Computed values

[DFT (PBE)] ordered Ge1.5Si1.5N4 in P-6, +0.75% equibiaxial strain in (0001): E_strain = 1.738 meV/atom, average in-plane stress (σ_xx + σ_yy)/2 (tensile > 0) = 3.361 GPa
[PBE+D3] MgZnO2 in P3m1, +2% biaxial strain in the (10-10) plane: E_strain = 4.812 meV/atom, average in-plane stress (σ_xx + σ_yy)/2 (tensile > 0) = 3.006 GPa